First-principles data

Within HSE06-D3(BJ)//r2SCAN+rVV10, the reaction O-H* + HfCl4 → O-HfCl3* + HCl at a full inhibitor layer of butylphosphonic acid (bound by BuPO3H2 + OH* → PC4H10O3* + H2O; 0.7 per nm²) on model SiOCH: methylated a-SiO₂, 2.8 Si-CH₃ nm⁻², 1.4 OH nm⁻² (surface cell area 1.45 nm²) (remark: not checked against measurements; one patch of a glass that a learned potential made; the slab may have a lower form) is found to have a transition-state energy (relative to the separated reactants) of 0.12 eV, an activation barrier (from the adsorbed state) of 1.86 eV, a shift of the transition-state energy by the inhibitor (inhibited less uninhibited surface, each at its best site) of 0.51 eV, a reaction energy (from the separated reactants to the adsorbed products) of -0.20 eV and a reaction energy (from the separated reactants to the separated products) of 0.12 eV. Within rev-vdW-DF2//r2SCAN+rVV10, the reaction Mo(CO)6 → Mo(CO)5* + CO at a full inhibitor layer of pivalic acid (bound by tBuCOOH + OH* → C5H9O2* + H2O; 3.6 per nm²) on a-Al₂O₃ with an OH site density of 7.2 sites/nm² (surface cell area 1.11 nm²) (remark: not checked against measurements; from a constrained structure, not a true saddle; one patch of a glass that a learned potential made; the slab has a lower form) is found to have a transition-state energy (relative to the separated reactants) of 5.82 eV and an activation barrier (from the adsorbed state) of 6.13 eV.